DFT results

Calculations on TaN [P-6m2] (WC-type structure, in tension along [10-11], other stresses relaxed) with r2SCAN meta-GGA yield a minimum Ta–N distance at maximum stress among atoms that are neighbors in the unstrained crystal of 2.19 angstrom and a longest Ta-N distance at maximum stress among pairs that are neighbours in the undeformed lattice of 2.58 angstrom. Calculations on gaseous Ta(NtBu)H(NMe2)2 with PBE0-D3(BJ) yield a shortest Ta-N bond length (center to ligand) of 1.759 angstrom, a largest Ta-N separation between central Ta and a ligand N of 1.980 angstrom, an interatomic distance between the central tantalum atom and the hydrogen atom of the ligand of 1.796 angstrom, a partial charge on the central Ta from IAO population analysis of 1.27 e and a Bader charge of the central Ta atom of 2.42 e. With ωB97X-D3(BJ), we obtain for gaseous Ta(NtBu)(NEtMe)2⁺ (singlet, rearranged, cation of: (tert-butylimido)bis(ethylmethylamido)tantalum) a Ta-N distance (min.) of 1.749 angstrom.